Calculated properties

crystal & method & remark & result \\
\hline
one W atom on free-standing monolayer 1H-MoS2 with one S vacancy in the upper face, at 2% biaxial tension & rev-vdW-DF2 on r²SCAN+rVV10 geometries & not checked against measurements & through-layer migration barrier for an atom landing on the upper face, relative to its landing site 2.41 eV; ΔE‡ for upward passage through the sheet, relative to the landing site on the lower face 2.03 eV; cross-layer diffusion barrier from the global-minimum site 2.44 eV \\
one Mg adatom on free-standing graphene with a V2(H)4 divacancy, i.e. one H bonded to each of the 4 rim atoms & rev-vdW-DF2 on r²SCAN+rVV10 geometries & not checked against measurements & through-sheet diffusion barrier from where the atom lands 1.74 eV \\
single Pt atom on Se-deficient freestanding monolayer 1H-MoSe$_{2}$, one Se atom removed from the top surface & rev-vdW-DF2 on r²SCAN+rVV10 geometries & not checked against measurements & through-layer migration barrier for an atom landing on the upper face, relative to its landing site 4.33 eV; ΔE‡ for upward passage through the sheet, relative to the landing site on the lower face 1.38 eV \\
single Au atom on S-deficient freestanding monolayer 1T-HfS$_{2}$, with a closest pair of S atoms removed from the top and bottom surfaces & HSE06+rVV10 on r²SCAN+rVV10 geometries & not checked against measurements; leaving the opening costs more & through-sheet diffusion barrier from where the atom lands 1.39 eV \\
Pd (single atom) / free-standing 1L h-BN with one V_B & r²SCAN+rVV10 & not checked against measurements; leaving the opening costs more & through-sheet diffusion barrier from where the atom lands 1.57 eV \\
one K atom on free-standing graphene with a divacancy whose 4 rim atoms are replaced by N & rev-vdW-DF2 on r²SCAN+rVV10 geometries & not checked against measurements & through-sheet diffusion barrier from where the atom lands 4.03 eV \\
one Cd atom on free-standing graphene with a trivacancy & rev-vdW-DF2 on r²SCAN+rVV10 geometries & not checked against measurements; a trap on the path costs more to leave; leaving the opening costs more & through-sheet diffusion barrier from where the atom lands 0.19 eV \\
h-BN monolayer, free-standing, with a 21.8° tilt grain boundary of 5- and 7-membered rings with like-atom B-B bonds, and one W atom & rev-vdW-DF2 on r²SCAN+rVV10 geometries & not checked against measurements; assumes that the spin changes freely & through-layer migration barrier for an atom landing on the upper face, relative to its landing site 0.99 eV; ΔE‡ for upward passage through the sheet, relative to the landing site on the lower face 0.76 eV \\
one In atom on free-standing monolayer 1T-TiS2 with one S vacancy in the upper face & r²SCAN+rVV10 & not checked against measurements; a trap on the path costs more to leave & through-layer migration barrier for an atom landing on the upper face, relative to its landing site 2.58 eV; ΔE‡ for upward passage through the sheet, relative to the landing site on the lower face 2.86 eV \\
lone platinum adatom on suspended monolayer graphene with a subnanometre one-ring pore (six C atoms removed) whose 6 edge atoms are each capped by one fluorine atom & HSE06+rVV10 on r²SCAN+rVV10 geometries & not checked against measurements; a trap on the path costs more to leave & through-sheet diffusion barrier from where the atom lands 2.31 eV \\
isolated Hf atom on substrate-free 1H-MoSe$_{2}$ single layer with a through-thickness Se divacancy, one Se atom missing from each face at the same lateral site & RPBE on r²SCAN+rVV10 geometries & not checked against measurements; leaving the opening costs more & through-sheet diffusion barrier from where the atom lands 2.34 eV \\
lone Au atom on a free-standing graphene membrane with a 21.8° tilt grain boundary consisting of pentagons and heptagons & r²SCAN+rVV10 & not checked against measurements & through-sheet diffusion barrier from where the atom lands 6.92 eV \\
W (single atom) / free-standing pristine hexagonal SiO$_{2}$ bilayer & RPBE on r²SCAN+rVV10 geometries & not checked against measurements; the top is a crossing of two electronic states; a lower site may be missing; a trap on the path costs more to leave; assumes that the spin changes freely & through-sheet diffusion barrier from where the atom lands 1.86 eV \\
single Cr atom on S-deficient freestanding monolayer 1H-WS$_{2}$, one S atom removed from the top surface & RPBE on r²SCAN+rVV10 geometries & not checked against measurements; assumes that the spin changes freely & through-layer migration barrier for an atom landing on the upper face, relative to its landing site 4.29 eV; ΔE‡ for upward passage through the sheet, relative to the landing site on the lower face 3.02 eV \\
single Sb atom on freestanding monolayer h-BN with a single B vacancy whose 3 rim atoms are exchanged for O & rev-vdW-DF2 on r²SCAN+rVV10 geometries & not checked against measurements; assumes that the spin changes freely & through-sheet diffusion barrier from where the atom lands 4.84 eV \\
one hafnium atom on a free-standing graphene sheet with a four-atom vacancy (a carbon atom and its three bonded neighbours removed) & RPBE on r²SCAN+rVV10 geometries & not checked against measurements; leaving the opening costs more & through-sheet diffusion barrier from where the atom lands 0.22 eV \\
h-BN monolayer, free-standing, with a 21.8° tilt grain boundary of 5- and 7-membered rings with like-atom B-B bonds, and one Rh atom & HSE06+rVV10 on r²SCAN+rVV10 geometries & not checked against measurements & through-layer migration barrier for an atom landing on the upper face, relative to its landing site 3.45 eV; ΔE‡ for upward passage through the sheet, relative to the landing site on the lower face 3.12 eV \\
one Ru atom on free-standing monolayer 1H-WSe2 with two neighbouring Se vacancies in the upper face & RPBE on r²SCAN+rVV10 geometries & not checked against measurements & through-layer migration barrier for an atom landing on the upper face, relative to its landing site 3.56 eV; ΔE‡ for upward passage through the sheet, relative to the landing site on the lower face 0.91 eV \\
one Fe atom on free-standing monolayer h-BN with a four-atom hole (one N and its three neighbours) whose 6 rim atoms each carry one H & r²SCAN+rVV10 & not checked against measurements & through-sheet diffusion barrier from where the atom lands 0.74 eV \\
single Al atom on freestanding graphene with a divacancy reconstructed into three pentagons and three heptagons & RPBE on r²SCAN+rVV10 geometries & not checked against measurements & through-sheet diffusion barrier from where the atom lands 4.45 eV \\
one Ni atom on free-standing pristine monolayer h-BN, at 4% biaxial tension & RPBE on r²SCAN+rVV10 geometries & not checked against measurements & through-sheet diffusion barrier from where the atom lands 4.20 eV \\
one Co atom on free-standing monolayer h-BN with a single B vacancy, at 2% biaxial tension & r²SCAN+rVV10 & not checked against measurements; leaving the opening costs more & through-sheet diffusion barrier from where the atom lands 0.13 eV \\
Sr (single atom) / free-standing pristine hexagonal SiO$_{2}$ bilayer & HSE06+rVV10 on r²SCAN+rVV10 geometries & not checked against measurements & through-sheet diffusion barrier from where the atom lands 1.76 eV \\
h-BN monolayer, free-standing, with a 21.8° tilt grain boundary of 5- and 7-membered rings with like-atom N-N bonds, and one Na atom & r²SCAN+rVV10 & not checked against measurements & through-layer migration barrier for an atom landing on the upper face, relative to its landing site 5.21 eV; ΔE‡ for upward passage through the sheet, relative to the landing site on the lower face 5.20 eV \\